Formula	System	Method	Remark	Result
organosilicate glass (SiCOH) with 25% of the bridging O atoms replaced by CH$_2$ (Si$_{32}$C$_{16}$O$_{48}$H$_{32}$ supercell)	reaction Si-O + NH3 → Si-NH2 + H-O of one molecule with one Si-O bond, at one 1.62 Å bond picked as typical, with the attacked Si bonded to 4 O, and the leaving O to 2 Si at an angle of 136° to the bond, at the transition state	r2SCAN+rVV10	the glass is a bond-switching model	Bader charge of the attacked Si 3.22 e; Bader charge of the leaving O -1.51 e; Bader charge of the molecule's N -1.51 e; Bader charge of the transferred H 0.59 e
organosilicate glass (SiCOH) with two methyl groups to three Si (modelled as Si27C18O45H54)	reaction Si-CH3 + H2 → Si-H + CH4 of one molecule with one Si-CH3 bond, at one 1.83 Å bond picked for a low transition state, with the attacked Si bonded to 3 O and 1 C, and the leaving C to 3 H and 1 Si at angles of 110°, 111° and 113° to the bond, in the product	r2SCAN+rVV10	the glass is a bond-switching model	Bader charge of the attacked Si 3.12 e; Bader charge of the molecule's attacking H -0.66 e
amorphous SiC:H dielectric whose H atomic fraction is 42% (represented by Si$_{40}$C$_{44}$H$_{60}$)	reaction Si-H + HCl → Si-Cl + H2 of one molecule with one Si-H bond, at one 1.48 Å bond picked as typical, with the attacked Si bonded to H at 1.48, C at 1.92, C at 1.93 and C at 2.03 Å, and the leaving H to 1 Si, before the molecule comes	r2SCAN+rVV10	the glass is a bond-switching model	Bader charge of the attacked Si 2.59 e; Bader charge of the leaving H -0.66 e
SiO$_2$ glass with six Si atoms per OH group (represented by Si$_{36}$O$_{75}$H$_6$)	reaction Si-OH + H2 → Si-H + H2O of one molecule with one Si-OH bond, at one 1.62 Å bond picked as typical, with the attacked Si bonded to 4 O, and the leaving O to 1 H and 1 Si at an angle of 124° to the bond, in the product	r2SCAN+rVV10	the glass is a bond-switching model	Bader charge of the attacked Si 3.12 e; Bader charge of the molecule's attacking H -0.66 e
non-crystalline SiCN hydrogenated to 21 at.% H (cell formula Si$_{46}$N$_{32}$C$_{26}$H$_{28}$)	reaction Si-H + HF → Si-F + H2 of one molecule with one Si-H bond, at one 1.48 Å bond picked for a low product, with the attacked Si bonded to 1 H and 3 N, and the leaving H to 1 Si, with the molecule beside it, before it reacts	r2SCAN+rVV10	the glass is a bond-switching model	Bader charge of the attacked Si 2.99 e; Bader charge of the leaving H -0.67 e; Bader charge of the molecule's F -0.81 e; Bader charge of the transferred H 0.70 e
a-SiOCN containing 11 at.% H (Si$_{40}$O$_{40}$N$_{18}$C$_{10}$H$_{14}$ cell)	reaction Si-O + H2 → Si-H + H-O of one molecule with one Si-O bond, at one 1.68 Å bond picked for a low transition state, with the attacked Si bonded to 2 O, 1 N and 1 C, and the leaving O to 2 Si at an angle of 153° to the bond, in the product	r2SCAN+rVV10	the glass is a bond-switching model	Bader charge of the attacked Si 2.89 e; Bader charge of the leaving O -1.44 e; Bader charge of the molecule's attacking H -0.64 e; Bader charge of the transferred H 0.62 e
amorphous-phase Si$_2$N$_2$O	reaction Si-O + H2O → Si-OH + H-O of one molecule with one Si-O bond, at one 1.63 Å bond picked for a low transition state, with the attacked Si bonded to 3 O and 1 N, and the leaving O to 2 Si at an angle of 120° to the bond, before the molecule comes	r2SCAN+rVV10	a learned potential made the glass	Bader charge of the attacked Si 3.19 e; Bader charge of the leaving O -1.62 e
hydrogenated amorphous silicon carbonitride (SiCN:H) with 39% H (modelled as Si36N22C28H54)	reaction Si-N + HCl → Si-Cl + H-N of one molecule with one Si-N bond, at one 1.77 Å bond picked for a low transition state, with the attacked Si bonded to 1 H, 1 N and 2 C, and the leaving N to 1 H and 2 Si at angles of 114° and 121° to the bond, at the transition state	r2SCAN+rVV10	the glass is a bond-switching model; the highest of 2 saddles; a higher saddle may lie on the way	Bader charge of the attacked Si 2.81 e; Bader charge of the leaving N -1.90 e; Bader charge of the molecule's Cl -0.48 e; Bader charge of the transferred H 0.39 e
low-k organosilicate glass (SiCOH) with a 1:1 CH3:Si ratio (Si$_{22}$C$_{22}$O$_{33}$H$_{66}$ supercell)	reaction Si-CH3 + HF → Si-F + CH4 of one molecule with one Si-CH3 bond, at one 1.85 Å bond picked for a low product, with the attacked Si bonded to 3 O and 1 C, and the leaving C to 3 H and 1 Si at angles of 110°, 110° and 113° to the bond, at the transition state	r2SCAN+rVV10	the glass is a bond-switching model	Bader charge of the attacked Si 3.20 e; Bader charge of the leaving C -0.66 e; Bader charge of the molecule's F -0.80 e; Bader charge of the transferred H 0.44 e
phosphosilicate glass with one P to eight Si (modelled as Si32P4O74)	reaction Si-O + HCl → Si-Cl + H-O of one molecule with one Si-O bond, at one 1.63 Å bond picked for a low product, with the attacked Si bonded to 4 O, and the leaving O to 2 Si at an angle of 137° to the bond, at the transition state	r2SCAN+rVV10	the glass is a bond-switching model	Bader charge of the attacked Si 3.23 e; Bader charge of the leaving O -1.54 e; Bader charge of the molecule's Cl -0.71 e; Bader charge of the transferred H 0.65 e
amorphous-phase Si$_3$N$_4$	reaction Si-N + H2S → Si-SH + H-N of one molecule with one Si-N bond, at one 1.81 Å bond picked as typical, with the attacked Si bonded to 4 N, and the leaving N to 3 Si at angles of 114° and 125° to the bond, at the transition state	r2SCAN+rVV10	a learned potential made the glass; other bonds change too; the highest of 2 saddles; a higher saddle may lie on the way	Bader charge of the attacked Si 2.95 e; Bader charge of the leaving N -1.88 e; Bader charge of the molecule's S -0.75 e; Bader charge of the transferred H 0.32 e
FSG (SiOF) with 7 at.% F (modeled as Si$_{36}$F$_8$O$_{68}$)	reaction Si-F + NH3 → Si-NH2 + HF of one molecule with one Si-F bond, at one 1.58 Å bond picked as typical, with the attacked Si bonded to F at 1.58, O at 1.60, O at 1.62 and O at 1.62 Å, and the leaving F to 1 Si, in the product	r2SCAN+rVV10	the glass is a bond-switching model	Bader charge of the attacked Si 3.24 e; Bader charge of the molecule's N -1.65 e
amorphous-phase SiO$_2$	reaction Si-O + HCl → Si-Cl + H-O of one molecule with one Si-O bond, at one 1.63 Å bond picked for a low transition state, with the attacked Si bonded to 4 O, and the leaving O to 2 Si at an angle of 122° to the bond, in the product	r2SCAN+rVV10	a learned potential made the glass	Bader charge of the attacked Si 3.19 e; Bader charge of the leaving O -1.46 e; Bader charge of the molecule's Cl -0.75 e; Bader charge of the transferred H 0.66 e
amorphous SiN:H containing 20 at.% hydrogen (modeled as Si$_{44}$N$_{62}$H$_{26}$)	reaction Si-H + H2S → Si-SH + H2 of one molecule with one Si-H bond, at one 1.48 Å bond picked as typical, with the attacked Si bonded to 2 H and 2 N, and the leaving H to 1 Si, with the molecule beside it, before it reacts	r2SCAN+rVV10	the glass is a bond-switching model; other bonds change too	Bader charge of the attacked Si 2.88 e; Bader charge of the leaving H -0.67 e; Bader charge of the molecule's S -0.19 e; Bader charge of the transferred H 0.10 e
hydrogenated silicon-rich silicon nitride (SRN, a-SiN:H, H atomic fraction 13%) represented by Si$_{52}$N$_{56}$H$_{16}$	reaction Si-H + H2O → Si-OH + H2 of one molecule with one Si-H bond, at one 1.49 Å bond picked as typical, with the attacked Si bonded to 1 H, 1 N and 2 Si, and the leaving H to 1 Si, in the product	r2SCAN+rVV10	the glass is a bond-switching model	Bader charge of the attacked Si 1.55 e; Bader charge of the molecule's O -1.48 e
a-Si:H with 10 at.% H (H$_{12}$Si$_{108}$ model)	reaction Si-H + H2O → Si-OH + H2 of one molecule with one Si-H bond, at one 1.49 Å bond picked as typical, with the attacked Si bonded to H at 1.49, H at 1.49, Si at 2.30 and Si at 2.30 Å, and the leaving H to 1 Si, at the transition state	r2SCAN+rVV10	a learned potential made the glass	Bader charge of the attacked Si 1.69 e; Bader charge of the leaving H -0.56 e; Bader charge of the molecule's O -1.38 e; Bader charge of the transferred H 0.50 e
OSG network (SiCOH) of composition Si$_{30}$C$_{10}$O$_{55}$H$_{30}$ with a third as many CH3 groups as silicon atoms	reaction Si-CH3 + H2 → Si-H + CH4 of one molecule with one Si-CH3 bond, at one 1.83 Å bond picked as typical, with the attacked Si bonded to 3 O and 1 C, and the leaving C to 3 H and 1 Si at angles of 110°, 111° and 112° to the bond, in the product	r2SCAN+rVV10	the glass is a bond-switching model	Bader charge of the attacked Si 3.13 e; Bader charge of the molecule's attacking H -0.66 e
amorphous SiOₓ with x = 1.5 (modelled as Si44O66)	reaction Si-Si + HF → Si-F + H-Si of one molecule with one Si-Si bond, at one 2.32 Å bond picked as typical, with the attacked Si bonded to 3 O and 1 Si, and the leaving Si to 2 O and 2 Si at angles of 97°, 109° and 130° to the bond, in the product	r2SCAN+rVV10	the glass is a bond-switching model	Bader charge of the attacked Si 3.26 e; Bader charge of the leaving Si 2.12 e; Bader charge of the molecule's F -0.86 e; Bader charge of the transferred H -0.65 e
amorphous SiOC (9 at.% C, no H, modeled as Si$_{42}$C$_{10}$O$_{64}$)	reaction Si-O + HF → Si-F + H-O of one molecule with one Si-O bond, at one 1.68 Å bond picked for a low product, with the attacked Si bonded to 3 O and 1 C, and the leaving O to 2 Si at an angle of 125° to the bond, in the product	r2SCAN+rVV10	the glass is a bond-switching model	Bader charge of the attacked Si 3.16 e; Bader charge of the leaving O -1.46 e; Bader charge of the molecule's F -0.85 e; Bader charge of the transferred H 0.66 e
borophosphosilicate glass (Si$_{28}$B$_6$P$_4$O$_{75}$, B:P:Si = 3:2:14)	reaction Si-O + H2 → Si-H + H-O of one molecule with one Si-O bond, at one 1.61 Å bond picked as typical, with the attacked Si bonded to 4 O, and the leaving O to 2 Si at an angle of 137° to the bond, with the molecule beside it, before it reacts	r2SCAN+rVV10	the glass is a bond-switching model	Bader charge of the attacked Si 3.27 e; Bader charge of the leaving O -1.63 e; Bader charge of the molecule's attacking H 0.01 e; Bader charge of the transferred H 0.00 e
amorphous-phase Al$_2$SiO$_5$	reaction Si-O + HF → Si-F + H-O of one molecule with one Si-O bond, at one 1.63 Å bond picked as typical, with the attacked Si bonded to 4 O, and the leaving O to 2 Si at an angle of 170° to the bond, at the transition state	r2SCAN+rVV10	a learned potential made the glass; other bonds change too; the highest of 2 saddles	Bader charge of the attacked Si 3.24 e; Bader charge of the leaving O -1.49 e; Bader charge of the molecule's F -0.86 e; Bader charge of the transferred H 0.66 e
amorphous-phase Na$_2$Si$_2$O$_5$	reaction Si-O + H2O → Si-OH + H-O of one molecule with one Si-O bond, at one 1.58 Å bond picked as typical, with the attacked Si bonded to 4 O, and the leaving O to 1 Si and 3 Na at angles of 92°, 108° and 132° to the bond, with the molecule beside it, before it reacts	r2SCAN+rVV10	a learned potential made the glass; other bonds change too	Bader charge of the attacked Si 3.24 e; Bader charge of the leaving O -1.62 e; Bader charge of the molecule's O -1.32 e; Bader charge of the transferred H 0.58 e
amorphous SiBCN with 8% H (modelled as Si28B24N54C8H10)	reaction Si-C + HF → Si-F + H-C of one molecule with one Si-C bond, at one 1.98 Å bond picked for a low transition state, with the attacked Si bonded to 3 N and 1 C, and the leaving C to 1 B and 3 Si at angles of 97°, 102° and 136° to the bond, in the product	r2SCAN+rVV10	the glass is a bond-switching model; other bonds change too; the molecule splits at another bond first	Bader charge of the attacked Si 3.09 e; Bader charge of the leaving C -2.06 e; Bader charge of the molecule's F -0.92 e; Bader charge of the transferred H -0.04 e